- amorphous InGaZnO4, O atom (bonded to 2 Ga and 1 Zn; 2.84 Å from the defect) at an O vacancy (charge +2; the missing O was bonded to 1 In, 1 Ga and 1 Zn; nearest metals In at 1.7 Å, Zn at 2.1 Å, Zn at 3.0 Å, Ga at 3.1 Å and Ga at 3.4 Å): r²SCAN (remark: such values missed their lab check; a learned potential made the glass; includes a lasting rearrangement of the glass; the sign means little, as η is near 1) quadrupole coupling C_Q of ¹⁷O -4.27 MHz, field-gradient asymmetry η 0.99